Calculated properties

Q: What does r²SCAN with HSE06 band edges give for an Al substitutional on Sn (Al_Sn) in dolomite-type MgSn(BO3)2 (remark: further charges may be stable)?
A: The number of unpaired electrons in the 0 charge state is 1 and the number of unpaired electrons in the -1 charge state is 0.00.